Calculated properties

crystal	space group	case	method	result	lab value
strontium copper oxide Sr2CuO4	I4/mmm	-	DFT (LDA)	unit cell dimension a 3.792 angstrom; cell parameter along the c axis 12.07 angstrom; volumetric mass density 5.793 g/cm3; average nearest-neighbor distance 2.050 angstrom; shortest interatomic contact 1.896 angstrom	a = 3.795, c = 12.507 Å (oxygen content 4-δ)
orthorhombic NiGe	Pnma	(010) surface, 5.1 Å film	DFT-PBE	calculated E_gap 0.00 eV	-
δ-Pd2Al3	-	neutral O interstitial defect (O_i), 30-atom cell	DFT-r2SCAN	density of states within about 0.4 eV of the Fermi energy 0.217 states/eV per atom	-
Ge1 Si4 Sn3	Cm	-	PET-MAD-S 1.6 (machine-learned potential)	bulk modulus 60 GPa	-
chromium manganese oxide CrMnO4	Cmmm	neutral O vacancy (V_O) (next to 1 Cr and 2 Mn), 24-atom cell	DFT-PBEsol	density of states within about 0.4 eV of the Fermi energy 0.435 states/eV per atom; spin polarisation in the vicinity of the Fermi level -52.36 %; total magnetic moment per cell 3.852 Bohr magnetons; largest on-site spin moment 2.275 Bohr magnetons	-
Mo2 S1 Te3	Cm	free-standing 2D crystal, 3 layers	r²SCAN+rVV10	calculated E_gap 0.30 eV	-
strontium calcium oxide Sr2CaO3	P-3m1	substitutional N on the O site (N_O) (next to 3 Ca and 3 Sr), under -2.4% of biaxial strain in the (0001) plane ({111} on the underlying cubic axes), 8.33% N	PBE0	calculated widest DOS gap near the Fermi level EF 2.848 eV; calculated electronic gap between occupied and empty levels 0.000 eV; total magnetic moment per cell 1 Bohr magnetons; largest on-site spin moment 0.602 Bohr magnetons	-
La-Au compound LaAu	Cmcm	(010) surface, 11.4 Å film	revPBE	density of states within about 0.2 eV of the Fermi energy 1.100 states/eV per atom	-
Al2 C1 S1(11-20)	R-3m	8.0 Å film	rev-vdW-DF2	surface energy σ 1.76 J m-2	-
mercury barium copper oxide HgBa2CuO4	P4/mmm	-	DFT (LDA)	unit cell dimension a 3.803 angstrom; cell parameter along the c axis 9.415 angstrom	a = 3.872, c = 9.486 Å (polycrystal, X-ray powder diffraction)
indium aluminum selenide InAlSe3	R3c	(11-20) surface, 13.3 Å film	DFT-PBEsol	E_vac − E_VBM 5.93 eV	-
C1 Cr1 Hf2 N2	P3m1	-	DFT-r2SCAN	density of states within about 0.4 eV of the Fermi energy 0.161 states/eV per atom; spin polarisation in the vicinity of the Fermi level -55.54 %; largest on-site spin moment 2.014 Bohr magnetons	-